compound	space group	case	method	remark	result
Si36N22C28H54 model of a-SiCN:H at 39 at% H	-	reaction Si-CH3 + H2O → Si-OH + CH4 of one molecule with one Si-CH3 bond, for one representative 1.87 Å Si–C bond, attacked Si coordinated by 2 N and 2 C, leaving C by 3 H and 1 Si, at 110°, 111° and 113° to the breaking bond	PBE0-D3(BJ) on r²SCAN+rVV10 geometries	the same calculation in r2SCAN+rVV10 missed its lab check on reaction energies; the glass is a bond-switching model	reaction energy (from the free gas and the empty glass, with the by-product removed to the gas, negative if favourable) -1.07 eV
densified amorphous SiO2	-	-	r²SCAN+rVV10	the glass is a bond-switching model	density 2.57 g/cm³
gas-phase EI fragmentation GaF3 + e⁻ → [GaF2]⁺ + F + 2e⁻	-	-	PBE0-D3(BJ)//ωB97X-D3(BJ)	not checked against measurements	thermochemical threshold energy at 0 K 14.25 eV
bare monoclinic HfO2(-111) substrate	-	ordered monolayer of the thiol C6HF5S (R-SH → RS* + H*, R = pentafluorophenyl, H* on a surface anion), coverage 2.29 molecules nm⁻², 1 per surface cell	optB88-vdW on rev-vdW-DF2 geometries	this kind of calculation missed its lab check; such changes were mostly too negative	change in work function on coating (the step in the vacuum level, with no band bending) 0.20 eV
clean (0001) surface of ruthenium	-	reaction MeSH → CH3S* + H* (MeSH = methanethiol), 1.01 nm² periodic slab, gas held at 10 Pa	transition-state theory on rev-vdW-DF2//r²SCAN+rVV10	this method missed its lab check on sticking probabilities; with estimated vibrations	log10 of the net rate per site in s⁻¹, ignoring competing reactions (150 °C) 4.6; log10 of the net rate per site in s⁻¹, ignoring competing reactions (250 °C) 4.5; log10 of the net rate per site in s⁻¹, ignoring competing reactions (350 °C) 4.5; log10 of the net rate per site in s⁻¹, ignoring competing reactions (450 °C) 4.5
breaking of the silicon-silicon bond in Si(SiH3)F2-SiH3 (a molecular model of silicon) by the F⁻ ion in water	-	3 additional explicit H₂O, etchant at 1 mol L⁻¹, associative reaction path	PBE0-D3(BJ)/SMD//B3LYP-D4	this method missed its lab check	Gibbs energy of the reactant complex relative to the separated reactants (25 °C) 33.5 kJ/mol; Gibbs energy of the first intermediate relative to the separated reactants (adduct, 25 °C) -1.8 kJ/mol; Gibbs energy of the second intermediate relative to the separated reactants (with the bond broken and a new group on the center, 25 °C) 56.4 kJ/mol; Gibbs energy of the third transition state relative to the separated reactants (Si-O forms and H transfer, 25 °C) 58.1 kJ/mol; Gibbs energy of the product complex relative to the separated reactants (25 °C) -100.9 kJ/mol
a single Cu adatom at a close-packed step of Ir(100)	-	-	RPBE	-	energy at the step's foot relative to the terrace -0.168 eV
C segregated to the coincidence interface between Ru(0001) and N-terminated TaN(0001) in the WC structure	-	Γ = 1/1.01 atoms/nm², 16:13 interface supercell, twisted by 13.9°, TaN lattice strained 2.2% and 2.2%	DFT-r2SCAN	this method missed its lab check; an idealized interface, with no sites tried inside the TaN; the fracture surfaces are metastable	Rice-Wang change in the work of separation per solute atom (negative if embrittling) (solute on the TaN fracture surface) 0.25 eV; change in the work of separation per area (solute on the TaN fracture surface) 0.04 J/m²
beta-Ga2O3	C2/m	point defect Cl(O), O site (CN = 3, two octahedral Ga neighbors), defect charge +1, defect density 1e20 cm^-3, carrier scattering of phonons excluded, mean over crystal directions	PBEsol (partly with r²SCAN force constants) + T-matrix and Boltzmann transport	the same calculation in r2SCAN missed its lab check on dopants that give free carriers; the defect's scattering is probably a little low	lattice thermal conductivity at 300 K (with only the defect's force-constant change) 15.3 W/(m K)
amorphous Ga-Zn-O with Ga:Zn = 1:1	-	Zn atom (bonded to 3 O; 3.61 Å from the defect) at interstitial H (charge +1; as a hydroxyl; nearest metals Ga at 2.3 Å, Zn at 2.3 Å, Ga at 2.4 Å, Ga at 2.6 Å and Zn at 2.8 Å)	DFT-r2SCAN	not checked against measurements; a learned potential made the glass; without the cell's charged background, about 0.2 eV higher per unit of positive charge; with the core hole its sign may differ	initial-state Zn 1s binding-energy shift (relative to its element's mean in the defect-free film) 0.79 eV; initial-state Zn 1s binding-energy shift (relative to the same atom without the defect) 0.09 eV
non-crystalline Si3N4	-	reaction Si-N + H2S → Si-SH + H-N of one molecule with one Si-N bond, one bond selected for low ETS, r = 1.78 Å, CN(attacked Si) = 4 N, CN(leaving N) = 3 Si, θ(Si–N–Si) = 116° and 125° relative to the bond	rev-vdW-DF2 on r²SCAN+rVV10 geometries	the same calculation in r2SCAN+rVV10 missed its lab check on reaction energies; a learned potential made the glass; other bonds change too; the molecule splits at another bond first; the attacked bond doesn't fully break	reaction energy (from the free gas and the empty glass, negative if favourable) 2.51 eV
Nb–Rh pair (neutral atoms, isolated)	-	lowest state found, impact parameter b = 0, vs. Ecm	scalar-relativistic MP2	not checked against measurements; less sure, as one determinant describes the pair poorly; far from CCSD(T), as second order isn't enough	distance of closest approach (at 1 eV) 1.587 Å; distance of closest approach (at 3 eV) 1.552 Å
4H-SiC	P6_3mc	point defect Cu(C), 1×10²⁰ cm⁻³ neutral defects on carbon k sites in 4H, 3 unpaired spins each	r²SCAN + T-matrix and Boltzmann transport	this method missed its lab check; leaves out scattering by the defect's spin or reorientation	mean phonon-defect scattering rate from the force-constant change alone (2 THz) 0.19 ns⁻¹; mean phonon-defect scattering rate from the force-constant change alone (3 THz) 1.1 ns⁻¹; mean phonon-defect scattering rate from the force-constant change alone (4 THz) 4.8 ns⁻¹; mean phonon-defect scattering rate from the force-constant change alone (6 THz) 210 ns⁻¹; mean phonon-defect scattering rate from the force-constant change alone (8 THz) 120 ns⁻¹; mean phonon-defect scattering rate from the force-constant change alone (12 THz) 110 ns⁻¹
gaseous Ge(SH)4	-	name: tetrakis(sulfanyl)germane	ωB97M-V//ωB97X-D3(BJ)	-	S 3p share of the orbital emptied by vertical ionization 100 %; root-mean-square radius of the orbital emptied by vertical ionization 2.5 Å
Li adatom defect in free-standing monolayer h-BN	-	-	DFT-HSE06	not checked against measurements	formation energy when neutral (from bcc Li) 1.54 eV
Sc-doped wurtzite GaN with Sc on 8.33% of cation sites	-	(0001) thin film under -3% biaxial strain, one quasirandom Ga44Sc4N48 supercell	DFT-PBEsol	not checked against measurements	lattice constant a 3.114 Å; lattice constant c 5.293 Å